Task: estimate the r2SCAN result for the (001) surface of ThOs2Si2 (I4/mmm) (another cut).
Answer: surface energy per unit area 1.83 J m⁻²

Q: What does r2SCAN+rVV10 give for a (100)-oriented AuCd-type PtMo surface?
A: The surface energy per unit area is 2.89 J m⁻².

Q: What does r2SCAN+rVV10 give for a (10$\bar{1}$1)-oriented ScBa$_3$Te$_5$ surface (P6$_3$/mcm, No. 193)?
A: The surface energy per unit area is 0.60 J m⁻².

Q: What does PBE give for a (10$\bar{1}$1)-oriented OsB surface (P6$_3$/mmc, No. 194)?
A: The surface energy per unit area is 2.09 J m⁻².

Task: estimate the PBE result for a (0001)-oriented Rh$_{11}$La$_3$Ba$_3$ surface (P3m1, No. 156).
Answer: surface energy per unit area 0.23 J m⁻²

Task: estimate the PBE result for the (001) surface of BaY4In3Sn2 (P4/mmm).
Answer: surface energy per unit area 0.57 J m⁻²

Task: estimate the r2SCAN result for a (101)-oriented Al$_2$RaGe$_2$ surface (P4/nmm, No. 129).
Answer: surface energy per unit area 0.60 J m⁻²

Q: What does PBE give for NaScPd₂(331) (Fm3̄m, no. 225)?
A: The surface energy per unit area is 0.80 J m⁻².

Task: estimate the r2SCAN result for the (111) surface of LiCaPtSb (F-43m).
Answer: surface energy per unit area 0.62 J m⁻²

Q: What does r2SCAN+rVV10 give for a (0001)-oriented Pt$_7$Pd$_2$Te$_8$ surface (R3m, No. 160)?
A: The surface energy per unit area is 0.51 J m⁻².

Task: estimate the PBE result for a (101)-oriented RhNb surface (P4/mmm, No. 123).
Answer: surface energy per unit area 2.20 J m⁻²

Q: What does r2SCAN+rVV10 give for a (010)-oriented Nb$_2$Cs$_2$O$_5$S surface (P$\bar{1}$, No. 2)?
A: The surface energy per unit area is 0.28 J m⁻².

Q: What does r2SCAN give for the (001) surface of LaPaIr2 (Pmmn)?
A: The surface energy per unit area is 0.65 J m⁻².

Task: estimate the r2SCAN+rVV10 result for a (211)-oriented GaPtThGe$_2$ surface (I4mm, No. 107).
Answer: surface energy per unit area 1.19 J m⁻²

Q: What does r2SCAN give for the (001) surface of YRuGe (P4/nmm)?
A: The surface energy per unit area is 0.73 J m⁻².

Task: estimate the PBE result for the (010) surface of petříčekite (CuSe$_2$).
Answer: surface energy per unit area 0.13 J m⁻²

Task: estimate the PBE result for a (001)-oriented BiPd$_2$CsSb surface (I4mm, No. 107) (another cut) (remark: perhaps lowered by a distortion).
Answer: surface energy per unit area 0.26 J m⁻²

Task: estimate the r2SCAN result for a (0001)-oriented Tl$_5$Pt$_3$K$_2$ surface (P6/mmm, No. 191).
Answer: surface energy per unit area 0.01 J m⁻²

Q: What does r2SCAN+rVV10 give for a (001)-oriented Hf$_2$N$_2$Po surface (Immm, No. 71) (another cut) (remark: may be polar)?
A: The surface energy per unit area is 1.30 J m⁻².

Task: estimate the r2SCAN result for the (10-11) surface of AcRh3B2 (P6/mmm).
Answer: surface energy per unit area 1.14 J m⁻²

Q: What does r2SCAN+rVV10 give for a (11$\bar{2}$0)-oriented Sn$_2$BaH surface (P3m1, No. 156)?
A: The surface energy per unit area is 0.39 J m⁻².

Task: estimate the r2SCAN+rVV10 result for a (221)-oriented ThPd$_3$Se$_4$ surface (Pm$\bar{3}$n, No. 223) (remark: perhaps lowered by a distortion).
Answer: surface energy per unit area 0.87 J m⁻²

Task: estimate the r2SCAN+rVV10 result for a (110)-oriented InPS$_4$ surface (C2/m, No. 12).
Answer: surface energy per unit area 0.25 J m⁻²

Q: What does r2SCAN+rVV10 give for a (001)-oriented Rh$_2$Pt$_5$Pd$_2$Te$_8$ surface (Cm, No. 8)?
A: The surface energy per unit area is 0.57 J m⁻².

Q: What does r2SCAN+rVV10 give for a (001)-oriented KSiHS surface (Pnma, No. 62)?
A: The surface energy per unit area is 0.24 J m⁻².

Q: What does r2SCAN+rVV10 give for a (001)-oriented Co$_2$YB$_2$ surface (I4/mmm, No. 139) (another cut, no spin)?
A: The surface energy per unit area is 2.36 J m⁻².

Q: What does PBE give for a (001)-oriented Mo$_2$BaP$_2$ surface (I4/mmm, No. 139)?
A: The surface energy per unit area is 0.60 J m⁻².

Q: What does r2SCAN give for the (110) surface of TaGa4 (Im-3m)?
A: The surface energy per unit area is 0.66 J m⁻².

Q: What does r2SCAN+rVV10 give for a (001)-oriented Ir$_2$CsP$_2$ surface (I4/mmm, No. 139)?
A: The surface energy per unit area is 0.51 J m⁻².

Q: What does PBE give for a (211)-oriented PtBa surface (Pm$\bar{3}$m, No. 221)?
A: The surface energy per unit area is 0.48 J m⁻².

Task: estimate the r2SCAN+rVV10 result for a (10$\bar{1}$)-oriented BiZnBa$_2$N surface (P2$_1$/m, No. 11).
Answer: surface energy per unit area 0.56 J m⁻²

Task: estimate the r2SCAN+rVV10 result for a (100)-oriented AcSBr surface (Pnma, No. 62).
Answer: surface energy per unit area 0.59 J m⁻²